amorphous multicomponent oxide with In, Ga and Zn cations in a mole ratio of 4:2:3, O atom (bonded to 3 In; 3.33 Å from the defect) at interstitial H (charge +1; as a hydroxyl; nearest metals Zn at 2.4 Å, Zn at 2.5 Å, Zn at 2.6 Å, In at 2.8 Å and In at 3.6 Å) by r²SCAN (remark: not checked against measurements; a learned potential made the glass; includes a lasting rearrangement of the glass; without the cell's charged background, about 0.2 eV higher per unit of positive charge; with the core hole its sign may differ) → O 1s binding energy shift in the initial-state approximation, relative to the O mean in the pristine film -0.30 eV, O 1s binding energy shift without final-state effects, relative to the same atom in the absence of the defect -0.16 eV
an O vacancy holding one H in amorphous In-Ga-Zn oxide (In:Ga:Zn = 1:2:1), Fermi level at the conduction band minimum, against ½O2 and ½H2 by HSE (remark: a learned potential made the glass; not checked against measurements; some of its traps are shallow in r2SCAN, and may ionise in a larger cell) → σ of the defect formation energy E^f over all sampled sites for q = -1 0.53 eV
Si (Fd3̄m), interstitial helium at an extrinsic stacking fault (ESF) on the (111) plane, charge state 0 by HSE06 on r²SCAN geometries (VASP) (remark: not checked against measurements) → E_seg at the lowest-energy site in or beside the fault (negative means bound) -0.318 eV
wz-Al₀.₆₇Sc₀.₃₃N with a cation-site Ga concentration of 8.33%, film orientation (0001), biaxial strain -2%, one Al₂₈Sc₁₆Ga₄N₄₈ SQS, switching path: uniform, via layered hexagonal by r²SCAN+rVV10 → saddle-point volume per cation site 20.57 Å3, c/a ratio at the saddle point 1.449, calculated bandgap (at the transition state) 1.97 eV
0.25 ML O(hcp)/Ru(0001)-(2×2), N atom (in H3N2; bonded to 2 H and N, and to Ru of the surface) of the adsorbed product of the step N2H4 → NHNH2* + H* (N2H4 dissociates at a bond to H), surface coverage 0.99 nm⁻² by PBEsol ΔSCF on r²SCAN+rVV10 geometries (remark: the product may have lower forms) → binding energy Eb of the nitrogen 1s level with respect to the Fermi energy after calibration to one experimental line 400.65 eV
amorphous multicomponent oxide with In, Ga and Zn cations in a mole ratio of 3:1:2, O atom (bonded to 2 In, 1 Ga and 1 Zn; 3.48 Å from the defect) at an O vacancy (charge 0; the missing O was bonded to 1 In, 1 Ga and 2 Zn; nearest metals Ga at 1.8 Å, Zn at 1.9 Å, Zn at 2.4 Å, In at 2.5 Å and In at 3.4 Å) by HSE06 on r²SCAN geometries (remark: such values missed their lab check; a learned potential made the glass) → ¹⁷O quadrupolar coupling constant C_Q 4.19 MHz
isolated V⁰–Xe⁰ atom pair, lowest-energy electronic solution found, head-on encounter, energy as ECM by scalar-relativistic MP2 (remark: not checked against measurements) → r_min at 1000 eV 0.617 Å, r_min at 3000 eV 0.4358 Å
MoSi₂ (I4/mmm), Cr_Mo defect by RPBE (remark: not checked against measurements) → defect formation energy relative to the lowest-energy Cr site at the Mo-rich limit where a native defect becomes spontaneous 1.78 eV, defect formation energy relative to the lowest-energy Cr site at the Si-rich limit where a native defect becomes spontaneous 0.00 eV, ΔEf relative to the most stable Cr site (midpoint chemical potentials) 0.00 eV
bond scission of adsorbed W(CO)₅ that gives W(CO)₄* and CO* on Si-terminated WSi₂(112) with the tetragonal crystal structure by RPBE//rev-vdW-DF2 → barrier height from the adsorbed reactant to the transition state 0.35 eV
reaction [TaO(OH)₃(H₂O)₂] + HF ⇌ [TaF(OH)₄(H₂O)] + H₂O in aqueous solution by r²SCAN-D4/SMD//B3LYP-D4 with no outer waters (remark: not checked against measurements, and ωB97M-V/SMD's mean absolute error on binding constants is 8.1 log units) → log K value for the reaction at 25 °C 11.5
gas-phase dissociation MoCpCl2⁺ → MoCpCl⁺ + Cl by ωB97M-V//ωB97X-D3(BJ) (remark: not checked against measurements) → E_diss at 0 K 3.19 eV
SiH₃Cl* ⟶ SiH₃* + Cl* at the Si-terminated (011) facet of RhSi (MnP structure type, lattice constants b < a < c) by harmonic transition-state theory on rev-vdW-DF2 (remark: this method missed its lab check on barriers; the saddle is mainly another motion than the bond's breaking) → log10 kf(200 °C) in s⁻¹ 12.2, log10 kf(300 °C) in s⁻¹ 12.2, log10 kf(400 °C) in s⁻¹ 12.2, lg(k_rev/s⁻¹) at 300 °C, site-normalised, unit coverages 2.7, common logarithm of the reaction probability per molecule striking the surface from the gas at 300 °C 0.0